DFT results

Compound; Space group; Functional; Mixing energy relative to YScAlN3 and InScAlN3 in the Imm2 structure [meV atom⁻¹]; Directional harmonic mean hole mass ⟨1/mh*⟩⁻¹ [m_0]
Al2 In1 N6 Sc2 Y1; C2; PBE; -11.67; 0.443